First-principles data

Within r2SCAN meta-GGA, an O vacancy with 2 N in place of 2 O beside it near the interface of amorphous HfO2 on amorphous In2O3 (1.0 Å into the amorphous HfO2 from interface 1) (remark: one site in one model; one charge is only metastable; the defect moves or rebonds away from this site; includes a wider rearrangement of the stack; the same calculation in HSE06 missed its lab check) is found to have a thermodynamic charge-state transition energy (+1/0) measured from the valence band top of amorphous In₂O₃ of 1.55 eV.